Compound; Symmetry; Case; Method; Remark; Result
Y2RuCo; -; (110) film, about 7 Å thick; DFT-PBEsol; -; "density of states within about 0.2 eV of the Fermi level 1.297 states/eV per atom; spin polarisation near the Fermi level -51.53 %; largest spin moment on one atom 0.898 μB"
(112̄0) Ni₃CuAl₃ surface; R3m; 4.0 Å thin film; DFT (r2SCAN); -; "density of states within about 0.2 eV of the Fermi level 0.603 states/eV per atom; spin polarisation near the Fermi level -23.29 %; largest spin moment on one atom 0.817 μB"
SrPtGa; P6̄m2; -; hybrid DFT (HSE06); -; "density of states within about 0.2 eV of the Fermi level 0.469 states/eV per atom; mean Fermi velocity 7.512 10⁵ m/s"
(112̄0) Hf₄C₂AsTe surface; P6̄m2; 5.1 Å thin film; rev-vdW-DF2; -; density of states within about 0.2 eV of the Fermi level 0.628 states/eV per atom
WFe3; Pm-3m; (111) surface, 6.2 Å film; LDA (VWN); -; "density of states within about 0.2 eV of the Fermi level 1.350 states/eV per atom; spin polarisation near the Fermi level 6.57 %; largest spin moment on one atom 1.260 μB"
CrRu₅Si₄; P4/mmm; -; MS0; not the ground state; "density of states within about 0.2 eV of the Fermi level 0.192 states/eV per atom; largest spin moment on one atom 2.500 μB"
(100) CaPdCuGa₂ surface; I4̄m2; 8.5 Å thin film; r2SCAN-L; doubtful; density of states within about 0.2 eV of the Fermi level 0.459 states/eV per atom
(110) HfTa₄Ir₅ surface; P4/mmm; 4.1 Å thin film; hybrid DFT (HSE06); -; density of states within about 0.2 eV of the Fermi level 0.690 states/eV per atom
(112̄0) Sr₂PtAl surface; R3m; 10.8 Å thin film; DFT (r2SCAN); -; density of states within about 0.2 eV of the Fermi level 0.791 states/eV per atom
(101) Y₂Pd₂Ga surface; P4/mbm; 11.5 Å thin film; r2SCAN+D3(BJ)-ATM; -; density of states within about 0.2 eV of the Fermi level 0.585 states/eV per atom
Y3Cu2Zn4; -; (001) film, about 8 Å thick (on the ordered crystal's own axes), with La for the outermost Y; hybrid DFT (HSE06); -; density of states within about 0.2 eV of the Fermi level 0.777 states/eV per atom
Au6Cu5In; P2/m; (001) surface, 13.3 Å film; DFT-PBEsol; -; density of states within about 0.2 eV of the Fermi level 0.294 states/eV per atom
Pd₂ZnIn₂; -; (100)-oriented film, roughly 10 angstroms thick, using the ordered phase's crystallographic axes, outermost indium atoms replaced by thallium; r2SCAN-L; -; density of states within about 0.2 eV of the Fermi level 0.422 states/eV per atom
(100) PdPb₂ surface; I4/mcm; 10.3 Å thin film; DFT-PBEsol; doubtful; density of states within about 0.2 eV of the Fermi level 0.616 states/eV per atom
WCr₂; -; (001)-oriented film, approximately 13 Å thick, with Mo on the outermost Cr sites; WC; -; density of states within about 0.2 eV of the Fermi level 0.763 states/eV per atom
YbAu3; Pmmn; (100) surface, 4.9 Å film; hybrid DFT (HSE06); doubtful; density of states within about 0.2 eV of the Fermi level 0.295 states/eV per atom
SrLaIr₂Ge₄; Amm2; -; DFT-PBEsol; -; "density of states within about 0.2 eV of the Fermi level 0.496 states/eV per atom; shear modulus (Hill average) 35.47 GPa; Young's modulus (Hill average) 95.46 GPa; Poisson's ratio (Hill average) 0.346; longitudinal speed of sound in a polycrystal 4.071 km/s; transverse speed of sound in a polycrystal 1.977 km/s"
Pt₄In; -; (100)-oriented film, t_film ≈ 9 Å, surface ∥ parent {310}_cubic, outermost Pt → Ni; hybrid DFT (HSE06); -; "density of states within about 0.2 eV of the Fermi level 0.316 states/eV per atom; spin polarisation near the Fermi level -3.42 %; largest spin moment on one atom 1.451 μB"
Sr3AgIn; Cmcm; (001) surface, 8.5 Å film; DFT (r2SCAN); -; density of states within about 0.2 eV of the Fermi level 0.861 states/eV per atom
(112̄0) Rh₃NiGa₂ surface; P3̄m1; 8.4 Å thin film; DFT-PBEsol; -; "density of states within about 0.2 eV of the Fermi level 0.979 states/eV per atom; spin polarisation near the Fermi level -15.66 %; largest spin moment on one atom 0.449 μB"
La₂Ni₃Si₂; C2/m; -; hybrid DFT (HSE06); -; density of states within about 0.2 eV of the Fermi level 0.529 states/eV per atom
(100) In₈Sn₃ surface; C2/m; 15.3 Å thin film; HSE12; doubtful: the cells may differ in a second way, such as a distortion that only some of them made, so their differences needn't come from the stated change; density of states within about 0.2 eV of the Fermi level 0.320 states/eV per atom
Y₃Au₂Zn; P4/mmm; -; HSEsol; -; density of states within about 0.2 eV of the Fermi level 0.522 states/eV per atom
InCrO2; R-3m; (11-20) surface, 7.5 Å film; DFT-PBEsol; -; "density of states within about 0.2 eV of the Fermi level 0.469 states/eV per atom; spin polarisation near the Fermi level 61.22 %; largest spin moment on one atom 2.385 μB"
Ta4Ga2C; Pbam; (100) surface, 3.6 Å film; hybrid DFT (HSE06); -; density of states within about 0.2 eV of the Fermi level 0.816 states/eV per atom
(100) Ti₂Cu₃Al surface; Cmmm; 6.2 Å thin film; DFT-PBEsol; -; "density of states within about 0.2 eV of the Fermi level 0.975 states/eV per atom; spin polarisation near the Fermi level 22.04 %; largest spin moment on one atom 0.640 μB"
(110) TiHfCN surface; P4/mmm; 8.8 Å thin film; DFT (r2SCAN); -; density of states within about 0.2 eV of the Fermi level 0.217 states/eV per atom
(001) BaIn surface; Cmcm; 5.5 Å thin film; mTASK; -; density of states within about 0.2 eV of the Fermi level 0.927 states/eV per atom
(110) Ru₄Ir₄Ni surface; I4/mmm; 11.3 Å thin film; DFT-PBEsol; -; density of states within about 0.2 eV of the Fermi level 1.179 states/eV per atom
(100) EuRh₂Ge₂ surface; I4/mmm; 6.2 Å thin film; HSEsol; -; "density of states within about 0.2 eV of the Fermi level 0.493 states/eV per atom; spin polarisation near the Fermi level 9.89 %; largest spin moment on one atom 6.982 μB"
(001) Pd₆Al₅ surface; Immm; 6.4 Å thin film; DFT-PBEsol; doubtful; density of states within about 0.2 eV of the Fermi level 0.400 states/eV per atom
CuSe2; P63/mmc; (11-20) surface, 9.5 Å film; DFT (LDA); -; density of states within about 0.2 eV of the Fermi level 0.583 states/eV per atom